Simulation summary

a (112̄0)-oriented Co₃FePd₂ surface (space group No. 164) (7.8 Å thick) was studied in HSE, where its electronic density of states near the Fermi level (within about 0.2 eV) equals 0.226 states/eV per atom, its spin polarization P close to the Fermi level equals -17.68 % and its highest spin magnetic moment among all atomic sites equals 3.380 μ_B.

Within r2SCAN+SOC, a (010)-oriented AgPd₃Te surface (space group No. 11) (4.7 Å thick) is found to have an electronic density of states near the Fermi level (within about 0.2 eV) of 0.575 states/eV per atom.

In₄SnTe₅ (space group No. 139) was studied in mBEEF, where its electronic density of states near the Fermi level (within about 0.2 eV) equals 0.486 states/eV per atom.

Within r²SCAN, Co₄Cu₃ (space group No. 166) is found to have an electronic density of states near the Fermi level (within about 0.2 eV) of 0.514 states/eV per atom, a spin polarization P close to the Fermi level of -47.33 % and a highest spin magnetic moment among all atomic sites of 1.883 μ_B.